At the DD-r2SCAN level, the hydrogen interstitial complexed with interstitial oxygen (Hᵢ–Oᵢ) in baddeleyite-type HfO₂ (net spin 1 μB at charge -2 and 0 μB at charge -3, in a metastable form at charge -3) (remark: one charge is never the lowest (negative U); the pair isn't bound at some charges; the carrier changes its orbital on the way; one vibration describes it poorly; the host also self-traps holes; such barriers missed their lab check, and real ones can be far lower) shows an E_b,p (classical, CC diagram, q = -3 before capture) of 0.96 eV. According to DD-RSH-CAM, arsenic-site niobium (Nb_{As}) in monoclinic As₂Se₃ (space group C2/m) (on the 4i site with 6 Se neighbours at a mean 2.68 Å) (remark: a charge may not be stable; this method missed its lab check) has a lower end of the stable charge-state range of -2 e. At the PBE0-D3(BJ) on r2SCAN+rVV10 geometries level, the reaction B-N + HBr → B-Br + H-N of one molecule with one B-N bond in amorphous SiBCN (hydrogen content 8 at.%, cell composition Si₂₈B₂₄N₅₄C₈H₁₀) (at one 1.46 Å bond picked for a low transition state, with the attacked B bonded to 2 N and 1 C, and the leaving N to 1 B and 2 Si at angles of 109° and 114° to the bond) (remark: the glass is a bond-switching model; this glass's gap and easiest reactions may be those of defects; the molecule falls apart with no barrier; the attacked bond doesn't fully break) shows a theoretical Γ-point band gap of the product supercell of 4.09 eV. According to HSE06 hybrid DFT, the Ge dangling bond backed by Ge_2O, with added SH, in the interface region of HfO₂ on a Ge(001) substrate (0.3 Å into the Ge from interface 2, the lower (001) face of Ge against HfO2) (remark: one site in one model) has a total spin magnetic moment (q = +1) of 1 Bohr magnetons and a peak single-atom spin from Hirshfeld population analysis, on O, in the +1 charge state of 0.47 Bohr magnetons.